Compound, Symmetry, Case, Method, Remark, Electron band mass [m_0], experiment
LiTaI₆ (lithium tantalum iodide), C2/m, -, rev-vdW-DF2, doubtful, 0.89, -
CIn₄Cl₆O, R3m, under 1 GPa pressure, rMS-RPBEl, doubtful, 0.55, -
Sc₅YN₆ (scandium yttrium nitride), P4/mmm, -, r2SCAN, doubtful, 0.24, -
Rb₂Pt₄SeS₅, Cm, -, r2SCAN, -, 0.47, -
PdTeO₃, P2₁/m, -, N12, -, 0.71, -
Sr₂ScAuO₆ (strontium scandium gold oxide), Fm3̄m, -, PBEsol, doubtful, 0.51, -
TlCaSbCl₆, P312, -, r2SCAN, -, 1.22, -
Sc₃Ga₂Al₂N₇ (scandium gallium aluminum nitride), R3m, -, r2SCAN+SOC, -, 0.45, -
C₄H₅BrClN₃, P1̄, under 0.5 GPa pressure, rVV10, doubtful, 4.03, -
Ne, Fm3̄m, -, GLLB-SC, doubtful: the result may owe much to the strain of another method's geometry, 0.82, "Ne (solid, Fm-3m): electron mass 0.5 m_e (from Wannier series of methyl iodide impurity, impurity absorption spectra)"
CaCd₃Se₂Te₂, P3m1, -, MS0, -, 0.15, -
Li7NbO6, R3, +2% biaxial strain in the (11-20) plane, LDA, doubtful, 2.59, -
S, C2/c, under 4 GPa pressure, HSE06+D3, doubtful, 0.79, -
Ag₂ReCl₆ (silver rhenium chloride), Fm3̄m, -, SCAN, -, 0.38, -
Na5PO4Te, P4/nmm, -, r2SCAN, -, 0.38, -
SrTiIrAl intermetallic, F4̄3m, -, PBEsol, doubtful: the gap is so narrow that the bands may be inverted, 0.29, -
C₅H₃I₂N, Fmm2, under 3 GPa pressure, AK13, -, 1.04, -
Hg₃Be₂S₅ (mercury beryllium sulfide), R3m, "under uniaxial strain of -3% in the [0001] direction, other dimensions fixed", PBEsol, -, 0.08, -
Bi₂Se₃ (bismuth selenide), P31c, "(101̄0) biaxial strain, ε = -1%", HSE06, -, 0.23, "unstrained Bi2Se3 (trigonal, R-3m): electron mass 0.15 m_e (density-of-states)"
Na₃SiTe₃, C2/m, -, HLE17, doubtful, 0.52, -
ZnNi2Br6, P-31m, on the lattice of CdNi2Br6, HSE06, doubtful, 2.06, -
CaC₂ (calcium carbide), I4/mmm, "(001) biaxial strain, ε = +4.5%", PBEsol, -, 0.45, -
CFN, Pmmn, -, r2SCAN+D3(BJ), -, 0.71, -
F, C2/m, -, rVV10, -, 1.65, -